Calculated properties

With r2SCAN+rVV10, we obtain for GaCl$_{3}$ adsorbed on silicon (100)-(2×1) with one OH and one H on every dimer, the OH groups lined up on the same side of the row (coverage 0.85 per nm², intact) a shift in the local vacuum level above the surface upon adsorption of 0.84 eV.